Crystal	System	Functional	Ru–O bond length [Å]	Minimum Ru–Ru bond length [Å]	Maximum bond distance r_max(Ru–Ru) [Å]	Ru–Cl bond length to the adsorbate [Å]
O-precovered Ru(0001) (0.25 ML, hcp sites, 2×2)	surface Ru atom (bonded to O and 9 Ru, and to Cl of the adsorbate; 1.1 Å below the adsorbate-free surface's top heavy atom; one of 2 alike) beside intact adsorbed ZrCl4, coverage 0.99 per nm²	r2SCAN+rVV10	2.01	2.57	2.86	2.69